Simulation summary

## bixbyite diindium trioxide, indium-site beryllium, charge +1, spin 1, on the In site with 6 O at a mean 2.19 Å, about C1 symmetry, nucleus: Be with 3 O at 1.59 to 1.66 Å, part of the defect, 2.95 Å from the atom with the most spin
DD-PBE0 on HSE06 geometries results
remark: a lower, rearranged state exists
isotropic ⁹Be HFCC a$_{iso}$: 0.46 MHz
⁹Be dipolar HFC constant A$_{dip}$ (A∥ = A$_{iso}$ + 2A_dip): 0.19 MHz
⁹Be nuclear quadrupolar coupling constant C$_Q$: 2.00 MHz
local spin population from Voronoi analysis: -0.005 electrons

## carbon in Fd-3m, complex of beryllium on a lattice site and oxygen on a lattice site, charge +1, spin 1/2, about Cs symmetry, nucleus: Be with 3 C at 1.63 to 1.75 Å and 1 O at 1.64 Å, part of the defect, 1.75 Å from the atom with the most spin
r²SCAN on HSE06 geometries results
isotropic ⁹Be HFCC a$_{iso}$: 3.49 MHz
⁹Be dipolar HFC constant A$_{dip}$ (A∥ = A$_{iso}$ + 2A_dip): -3.14 MHz
⁹Be nuclear quadrupolar coupling constant C$_Q$: -1.84 MHz
local spin population from Voronoi analysis: 0.093 electrons